SnSe with 10^19.6 sodium dopant atoms per cubic centimetre, synthesized at 300 °C with the anion share set to 0.3 by VASP (PBEsol) -> log₁₀ of the free-hole density nh in cm⁻³ 19.60, acceptor level measured from the valence-band edge 0.00147 eV, compensating charge density (log10 of the value in cm⁻³) 14.08, supersaturation expressed as a chemical potential difference -0.0954 eV
GaAs with 10^19.12 zinc dopant atoms per cubic centimetre, synthesized at 1000 °C with the anion share set to 0.45 by HSE (33% exact exchange) defect energies in mass action -> log₁₀ of the free-hole density nh in cm⁻³ 19.12, compensating charge density (log10 of the value in cm⁻³) 14.28
GaAs with 10^16.6 magnesium dopant atoms per cubic centimetre, synthesized at 875 °C with the anion share set to 0.5 by VASP (PBEsol) -> log₁₀ of the free-hole density nh in cm⁻³ 16.72, compensating charge density (log10 of the value in cm⁻³) 13.74, supersaturation expressed as a chemical potential difference -0.938 eV
720 °C-grown Ge_(1−x)Si_x:Ga (x = 50%, Ga concentration 10^20.11 cm⁻³) by VASP (PBEsol with hybrid band edges) -> log₁₀ of the free-hole density nh in cm⁻³ 20.11, acceptor level measured from the valence-band edge 0.0256 eV, supersaturation expressed as a chemical potential difference 0.0863 eV
GaSb–GaAs alloy (20% GaAs) doped with Zn to 10^19 cm⁻³ and grown at 650 °C at anion share 0.3 by VASP (PBEsol with hybrid band edges) -> log₁₀ of the free-hole density nh in cm⁻³ 19.00, compensating charge density (log10 of the value in cm⁻³) 15.04, supersaturation expressed as a chemical potential difference -0.443 eV
CuI–CuBr alloy (30% CuBr) doped with Li to 10^15 cm⁻³ and grown at 200 °C at anion share 0.8 by VASP (PBEsol with hybrid band edges) -> log₁₀ of the free-hole density nh in cm⁻³ 18.26, acceptor level measured from the valence-band edge 0.176 eV, compensating charge density (log10 of the value in cm⁻³) 17.08
ZnTe, doped with 10^15.6 cm⁻³ Li, grown at 1000 °C with anion share 0.7 by our DFT code (r2SCAN) -> log₁₀ of the free-hole density nh in cm⁻³ 18.94, compensating charge density (log10 of the value in cm⁻³) 12.54, solid solubility as log10(atoms/cm³) 20.64, supersaturation expressed as a chemical potential difference -1.49 eV
crystal of WS2 with tantalum doping of 10^19.25 per cm³, thermally annealed at 425 °C following 800 °C growth at anion share 0.7 under hydrogen at 10^−3.5 bar by our DFT code (r2SCAN) (remark: hydrogen from H2 or its compound with the anion, whichever gives it the lower chemical potential) -> log₁₀ of the free-hole density nh in cm⁻³ 18.66, solid solubility as log10(atoms/cm³) 20.61, supersaturation expressed as a chemical potential difference -0.733 eV
Cu2O, doped with 10^18 cm⁻³ N, grown at 950 °C with anion share 1 by our DFT code (r2SCAN) -> log₁₀ of the free-hole density nh in cm⁻³ 20.35, compensating charge density (log10 of the value in cm⁻³) 16.54, supersaturation expressed as a chemical potential difference 0.266 eV
GaSb, doped with 10^18 cm⁻³ Zn, grown at 700 °C with anion share 0.45 by VASP (PBEsol with hybrid band edges) -> log₁₀ of the free-hole density nh in cm⁻³ 18.63, acceptor level measured from the valence-band edge 0.0107 eV, solid solubility as log10(atoms/cm³) 20.31, supersaturation expressed as a chemical potential difference -0.849 eV
crystal of GaP with zinc doping of 10^17 per cm³, thermally annealed at 475 °C following 500 °C growth at anion share 0.5 under hydrogen at 10^−1 bar by HSE (33% exact exchange) defect energies in mass action -> log₁₀ of the free-hole density nh in cm⁻³ 16.97, supersaturation expressed as a chemical potential difference -0.238 eV
GaAs, doped with 10^19 cm⁻³ Be, grown at 875 °C with anion share 0.45 by HSE (33% exact exchange) defect energies in mass action -> log₁₀ of the free-hole density nh in cm⁻³ 19.00, compensating charge density (log10 of the value in cm⁻³) 13.67, supersaturation expressed as a chemical potential difference -0.465 eV
4H-SiC, doped with 10^19.5 cm⁻³ Al, grown at 1850 °C with anion share 1 by VASP (PBEsol) -> log₁₀ of the free-hole density nh in cm⁻³ 18.75, acceptor level measured from the valence-band edge 0.160 eV, supersaturation expressed as a chemical potential difference -0.732 eV
900 °C-grown Si_(1−x)Ge_x:Ga (x = 16%, Ga concentration 10^19.97 cm⁻³) by VASP (PBEsol) -> log₁₀ of the free-hole density nh in cm⁻³ 19.97, compensating charge density (log10 of the value in cm⁻³) 13.34, solid solubility as log10(atoms/cm³) 20.18, supersaturation expressed as a chemical potential difference -0.0748 eV
Ge, doped with 10^20 cm⁻³ Ga, grown at 700 °C by our DFT code (r2SCAN) -> log₁₀ of the free-hole density nh in cm⁻³ 20.00, acceptor level measured from the valence-band edge 0.00847 eV, supersaturation expressed as a chemical potential difference -0.566 eV
WSe2–WS2 alloy (30% WS2) doped with Ta to 10^20.68 cm⁻³ and grown at 650 °C at anion share 0.7 by VASP (PBEsol) -> log₁₀ of the free-hole density nh in cm⁻³ 20.68, acceptor level measured from the valence-band edge 0.0881 eV, solid solubility as log10(atoms/cm³) 20.85, supersaturation expressed as a chemical potential difference -0.0927 eV
aluminum-doped germanium grown at 700 °C with a dopant concentration of 10^19.95 cm⁻³ by HSE (25% exact exchange in Si, 33% in Ge) defect energies in mass action -> log₁₀ of the free-hole density nh in cm⁻³ 19.95, supersaturation expressed as a chemical potential difference -0.296 eV
SnS, doped with 10^19.8 cm⁻³ Na, grown at 600 °C with anion share 1 by VASP (PBEsol with hybrid band edges) -> log₁₀ of the free-hole density nh in cm⁻³ 19.86, compensating charge density (log10 of the value in cm⁻³) 14.56, solid solubility as log10(atoms/cm³) 20.41, supersaturation expressed as a chemical potential difference -0.251 eV
silicon–germanium containing 5% germanium and 10^20.35 boron atoms/cm³, annealed at 300 °C following growth at 900 °C in a hydrogen ambient of 10^−1 bar by HSE (25% exact exchange in Si, 33% in Ge) defect energies in mass action -> log₁₀ of the free-hole density nh in cm⁻³ 20.33, supersaturation expressed as a chemical potential difference 0.636 eV
CuI–CuBr alloy (10% CuBr) doped with S to 10^15.1 cm⁻³ and grown at 200 °C at anion share 0.68 by VASP (PBEsol with hybrid band edges) -> log₁₀ of the free-hole density nh in cm⁻³ 18.38, acceptor level measured from the valence-band edge 0.354 eV, compensating charge density (log10 of the value in cm⁻³) 16.75, solid solubility as log10(atoms/cm³) 16.55, supersaturation expressed as a chemical potential difference -0.0685 eV
crystal of CuInSe2 grown at anion share 0.8, copper share 0.5 and a temperature of 450 °C, with zinc doping of 10^15.7 per cm³ by VASP (PBEsol) -> log₁₀ of the free-hole density nh in cm⁻³ 20.55, compensating charge density (log10 of the value in cm⁻³) 18.21, supersaturation expressed as a chemical potential difference -0.770 eV
ZnTe, doped with 10^17.75 cm⁻³ Sb, grown at 1000 °C with anion share 0.2 by our DFT code (r2SCAN) -> log₁₀ of the free-hole density nh in cm⁻³ 18.07, compensating charge density (log10 of the value in cm⁻³) 12.96, supersaturation expressed as a chemical potential difference -0.967 eV
ZnTe with 10^16.7 arsenic dopant atoms per cubic centimetre, synthesized at 650 °C with the anion share set to 0.2 by VASP (PBEsol with hybrid band edges) -> log₁₀ of the free-hole density nh in cm⁻³ 16.67, compensating charge density (log10 of the value in cm⁻³) 12.99, solid solubility as log10(atoms/cm³) 18.76, supersaturation expressed as a chemical potential difference -0.746 eV
4H-SiC, doped with 10^18 cm⁻³ Al and 10^19 cm⁻³ Ge, grown at 1500 °C with anion share 1 by our DFT code (r2SCAN) -> log₁₀ of the free-hole density nh in cm⁻³ 17.45, acceptor level measured from the valence-band edge 0.160 eV, supersaturation expressed as a chemical potential difference -0.494 eV